Computed values

compound & symmetry & theory & result \\
\hline
GeSbSe$_3$ & R$\bar{3}$, No. 148 & rev-vdW-DF2 & formation energy -0.2 eV per atom \\
Cs2Os2Mo6O27 & P-3 & r2SCAN+U & density 3.71 g/cm³ \\
ordered CsBr$_{0.3}$Cl$_{0.7}$ & Cmmm, No. 65 & GGA-PBE & volume 81 Å³ per atom \\
ReSnCl$_6$ & R3, No. 146 & r²SCAN & calculated band gap 1.6 eV \\